DFT results

## MoSSe [No. 187]
PBE+D3(BJ) results
unit cell dimension a: 3.209 Å
cell parameter along the c axis: 12.39 Å
theoretical density: 6.223 g/cm³
nearest-neighbor distance averaged over all atoms: 2.463 Å
shortest Mo nearest-neighbour distance: 2.414 Å
longest Mo bond length in the first coordination shell: 2.513 Å

## NbW₃S₇Se [No. 156], +2% (0001) biaxial strain
r2SCAN+D3(BJ) results
unit cell dimension a: 3.288 Å
cell parameter along the c axis: 24.62 Å
theoretical density: 6.829 g/cm³
nearest-neighbor distance averaged over all atoms: 2.446 Å
shortest S nearest-neighbour distance: 2.422 Å
longest S bond length in the first coordination shell: 2.460 Å

## LaOH [No. 70]
DFT (PBE) results
unit cell dimension a: 7.664 Å
unit-cell parameter b: 9.518 Å
cell parameter along the c axis: 11.56 Å
theoretical density: 4.914 g/cm³
nearest-neighbor distance averaged over all atoms: 2.410 Å
shortest H nearest-neighbour distance: 2.410 Å

## Pt4SSe4Te3 [Cm], +2.4% biaxial strain in the (001) plane
r2SCAN+D3(BJ) results
unit cell dimension a: 22.54 Å
unit-cell parameter b: 3.922 Å
cell parameter along the c axis: 6.523 Å
theoretical density: 9.062 g/cm³
nearest-neighbor distance averaged over all atoms: 2.539 Å
shortest Pt nearest-neighbour distance: 2.432 Å